Computed values

(101)-oriented alpha-cristobalite SiO$_{2}$ with 4.9 Q3 Si-OH surface sites per nm², band of the antisymmetric Si-O stretch of O bonded to two Si (one mode per cell) at the reacting site after the step O-H* + SiMe3(OEt) → O-SiMe2(OEt)* + CH4, 1.6 nm² cell by rev-vdW-DF2 (remark: not checked against measurements; the product may have lower forms) -> infrared intensity (per cell, field normal to the surface) 330 km/mol